Computed values

With PBEsol, we obtain for BaLuF5 [No. 123] an elastic Debye temperature θD of 370.7 K.

With PBEsol, we obtain for MgGe2HgTe4 [No. 10] an elastic Debye temperature θD of 202.5 K.

Calculations on FrAgCu2TeSe [C2/m] (2 + 2 superlattice) with PBEsol yield an elastic Debye temperature θD of 123.4 K.

With PBEsol, we obtain for Be2CuGaSe4 [No. 121] an elastic Debye temperature θD of 348.4 K.

Calculations on NiPt3Au4 [No. 166] with MACE-MPA-0 (machine-learned potential) yield an elastic Debye temperature θD of 205.2 K.

With PET-OMat-S (machine-learned potential), we obtain for Ta5Mo [No. 65] an elastic Debye temperature θD of 202.8 K.

With PBEsol, we obtain for LaNbO4 [P2/c] an elastic Debye temperature θD of 436.1 K.

With PBEsol, we obtain for LiRhS2 [P-3m1] an elastic Debye temperature θD of 395.8 K.

With PBEsol, we obtain for SrCu2S2 [No. 139] an elastic Debye temperature θD of 309.5 K.

With PBEsol, we obtain for Ba2HfPtO6 [No. 225] an elastic Debye temperature θD of 457.1 K.

Calculations on Y2Ga3Al3 [No. 47] with PBEsol yield an elastic Debye temperature θD of 398.1 K.

With MACE-MPA-0 (machine-learned potential), we obtain for magnesium boronitride [No. 176] an elastic Debye temperature θD of 784.3 K.

Calculations on Hg3AsClI2 [No. 6] with PBEsol yield an elastic Debye temperature θD of 103.0 K.

Calculations on La2SH4 [No. 166] with LDA yield an elastic Debye temperature θD of 407.8 K.

With r2SCAN, we obtain for V3CrRu4 [No. 229] (remark: doubtful) an elastic Debye temperature θD of 484.8 K.

Calculations on CdZn3Te2Se2 [Amm2] with MACE-MPA-0 (machine-learned potential) yield an elastic Debye temperature θD of 209.5 K.

With PBEsol, we obtain for ZrSe2 [C2/m] an elastic Debye temperature θD of 261.4 K.

Calculations on CaZn2AlSi [No. 44] with HSEsol yield an elastic Debye temperature θD of 459.2 K.

Calculations on YAlWO6 [No. 149] with PBEsol yield an elastic Debye temperature θD of 511.3 K.

With HSE06, we obtain for ZrAgIn [P63/mmc] an elastic Debye temperature θD of 309.4 K.

With r2SCAN, we obtain for Zn4SSe2Te [P-4m2] an elastic Debye temperature θD of 278.6 K.

With r2SCAN, we obtain for CsTlZrF6 [P312] an elastic Debye temperature θD of 122.1 K.

Calculations on Be2CdZnSe4 [No. 160] with PBEsol yield an elastic Debye temperature θD of 296.1 K.

Calculations on Mg2SnGeO6 [R3] with MACE-MPA-0 (machine-learned potential) yield an elastic Debye temperature θD of 593.0 K.